Calculations on LuCm3V4O16 (space group C222) with r²SCAN yield a mean Bader basin volume (Lu) of 11.8 Å³, a mean Bader basin volume (Cm) of 16.3 Å³, a mean Bader basin volume (V) of 7.5 Å³ and a mean Bader basin volume (O) of 15.1 Å³.
With r²SCAN+U, we obtain for glaserite-type Na3Fe(PO4)2 a mean Bader basin volume (Na) of 8.3 Å³, a mean Bader basin volume (Fe) of 7.6 Å³, a mean Bader basin volume (P) of 2.8 Å³ and a mean Bader basin volume (O) of 15.0 Å³.
Calculations on CaPdO3 (space group Imma) with r²SCAN yield a mean Bader basin volume (Ca) of 11.5 Å³, a mean Bader basin volume (Pd) of 10.9 Å³ and a mean Bader basin volume (O) of 11.8 Å³.
Calculations on Ho5Pt3 (space group P63/mcm) with r²SCAN yield a mean Bader basin volume (Ho) of 18.1 Å³ and a mean Bader basin volume (Pt) of 30.9 Å³.
Calculations on LaCrFeC2 (space group I-4m2) with r²SCAN yield a mean Bader basin volume (La) of 20.4 Å³, a mean Bader basin volume (Cr) of 8.9 Å³, a mean Bader basin volume (Fe) of 9.9 Å³ and a mean Bader basin volume (C) of 12.8 Å³.
With r²SCAN, we obtain for Mg2Pt3Zn2 (space group C2/m) a mean Bader basin volume (Mg) of 5.4 Å³, a mean Bader basin volume (Pt) of 25.0 Å³ and a mean Bader basin volume (Zn) of 13.9 Å³.
Calculations on CuIn4 (space group P4/mmm) with r²SCAN yield a mean Bader basin volume (Cu) of 16.4 Å³ and a mean Bader basin volume (In) of 25.7 Å³.
Calculations on LaRh2Bi2 (space group P4/nmm) with r²SCAN yield a mean Bader basin volume (La) of 23.9 Å³, a mean Bader basin volume (Rh) of 22.2 Å³ and a mean Bader basin volume (Bi) of 25.0 Å³.
Calculations on CeGdSe3 (space group Pnma) with r²SCAN+rVV10 yield a mean Bader basin volume (Ce) of 20.5 Å³, a mean Bader basin volume (Gd) of 17.4 Å³ and a mean Bader basin volume (Se) of 30.7 Å³.
Calculations on BaRuSn3 (space group I4mm) with r²SCAN yield a mean Bader basin volume (Ba) of 26.9 Å³, a mean Bader basin volume (Ru) of 24.0 Å³ and a mean Bader basin volume (Sn) of 27.9 Å³.
Calculations on SrMgRhCu (space group R3m) with r²SCAN yield a mean Bader basin volume (Sr) of 21.8 Å³, a mean Bader basin volume (Mg) of 8.1 Å³, a mean Bader basin volume (Rh) of 35.6 Å³ and a mean Bader basin volume (Cu) of 25.0 Å³.
With r²SCAN+rVV10, we obtain for LiAg2IBr6 (space group P1) a mean Bader basin volume (Li) of 3.9 Å³, a mean Bader basin volume (Ag) of 21.6 Å³, a mean Bader basin volume (I) of 30.6 Å³ and a mean Bader basin volume (Br) of 34.6 Å³.
Calculations on Hf2Cr4Ge3C3 (space group C2/c) with r²SCAN yield a mean Bader basin volume (Hf) of 12.4 Å³, a mean Bader basin volume (Cr) of 9.5 Å³, a mean Bader basin volume (Ge) of 18.9 Å³ and a mean Bader basin volume (C) of 11.2 Å³.
Calculations on Zr2MnFe (space group Fm-3m) with r²SCAN yield a mean Bader basin volume (Zr) of 16.1 Å³, a mean Bader basin volume (Mn) of 19.5 Å³ and a mean Bader basin volume (Fe) of 19.9 Å³.
With r²SCAN, we obtain for ScZr (space group Pmmn) a mean Bader basin volume (Sc) of 15.8 Å³ and a mean Bader basin volume (Zr) of 32.2 Å³.
Calculations on FeNi2 (space group I4_1/amd) with r²SCAN yield a mean Bader basin volume (Fe) of 10.4 Å³ and a mean Bader basin volume (Ni) of 11.3 Å³.
With r²SCAN+U, we obtain for BiCu2F6 (space group P-1) a mean Bader basin volume (Bi) of 16.1 Å³, a mean Bader basin volume (Cu) of 11.5 Å³ and a mean Bader basin volume (F) of 13.5 Å³.
With r²SCAN, we obtain for Mg6AgIn3 (space group P2_1/m) a mean Bader basin volume (Mg) of 8.9 Å³, a mean Bader basin volume (Ag) of 46.2 Å³ and a mean Bader basin volume (In) of 39.0 Å³.
With r²SCAN+U, we obtain for Mg3NiO4 (space group Cmmm) a mean Bader basin volume (Mg) of 4.4 Å³, a mean Bader basin volume (Ni) of 8.7 Å³ and a mean Bader basin volume (O) of 13.0 Å³.
With r²SCAN+rVV10, we obtain for Cs4(O2)F3 (space group C2/c) a mean Bader basin volume (Cs) of 34.4 Å³, a mean Bader basin volume (O) of 15.0 Å³ and a mean Bader basin volume (F) of 18.5 Å³.
Calculations on C10H8Ag3ClN2O4S2 (space group C2/c) with r²SCAN+rVV10 yield a mean Bader basin volume (Ag) of 21.6 Å³, a mean Bader basin volume (C) of 10.3 Å³, a mean Bader basin volume (O) of 16.0 Å³, a mean Bader basin volume (N) of 12.8 Å³, a mean Bader basin volume (H) of 6.1 Å³ and a mean Bader basin volume (S) of 20.6 Å³.
With r²SCAN+rVV10, we obtain for C28H14F10N4 (space group P-1) a mean Bader basin volume (C) of 9.4 Å³, a mean Bader basin volume (H) of 6.6 Å³, a mean Bader basin volume (N) of 15.0 Å³ and a mean Bader basin volume (F) of 15.4 Å³.
Calculations on Cs2NaYBr6 (space group P21/c) with r²SCAN+rVV10 yield a mean Bader basin volume (Cs) of 40.5 Å³, a mean Bader basin volume (Na) of 8.9 Å³, a mean Bader basin volume (Y) of 14.4 Å³ and a mean Bader basin volume (Br) of 41.3 Å³.
Calculations on Fe2NiPt4Cu (space group P4mm) with r²SCAN yield a mean Bader basin volume (Fe) of 9.9 Å³, a mean Bader basin volume (Ni) of 9.9 Å³, a mean Bader basin volume (Pt) of 17.2 Å³ and a mean Bader basin volume (Cu) of 10.3 Å³.
With r²SCAN, we obtain for La2Pt3CuZn4 (space group P-4m2) a mean Bader basin volume (La) of 21.4 Å³, a mean Bader basin volume (Pt) of 25.1 Å³, a mean Bader basin volume (Cu) of 15.6 Å³ and a mean Bader basin volume (Zn) of 14.1 Å³.
Calculations on Cs3Ru2OCl10 (space group I4/mmm) with r²SCAN+rVV10 yield a mean Bader basin volume (Cs) of 35.3 Å³, a mean Bader basin volume (Ru) of 11.8 Å³, a mean Bader basin volume (O) of 12.7 Å³ and a mean Bader basin volume (Cl) of 30.3 Å³.
With r²SCAN, we obtain for NiIr2 (space group I4/mmm) a mean Bader basin volume (Ni) of 9.7 Å³ and a mean Bader basin volume (Ir) of 14.7 Å³.
With r²SCAN+rVV10, we obtain for MnGeOSe (space group P4/nmm) a mean Bader basin volume (Mn) of 12.1 Å³, a mean Bader basin volume (Ge) of 22.4 Å³, a mean Bader basin volume (O) of 20.4 Å³ and a mean Bader basin volume (Se) of 29.3 Å³.
With r²SCAN, we obtain for NaCu2NbS4 (space group Ama2) a mean Bader basin volume (Na) of 11.0 Å³, a mean Bader basin volume (Cu) of 13.8 Å³, a mean Bader basin volume (Nb) of 14.0 Å³ and a mean Bader basin volume (S) of 32.7 Å³.
With r²SCAN, we obtain for VCo2Ni (space group P4/mmm) a mean Bader basin volume (V) of 9.0 Å³, a mean Bader basin volume (Co) of 11.4 Å³ and a mean Bader basin volume (Ni) of 11.6 Å³.
With r²SCAN, we obtain for ZrFe4Au (space group F-43m) a mean Bader basin volume (Zr) of 13.3 Å³, a mean Bader basin volume (Fe) of 12.7 Å³ and a mean Bader basin volume (Au) of 20.8 Å³.
With r²SCAN, we obtain for SrCa4Rh (space group Immm) a mean Bader basin volume (Sr) of 40.7 Å³, a mean Bader basin volume (Ca) of 31.2 Å³ and a mean Bader basin volume (Rh) of 63.6 Å³.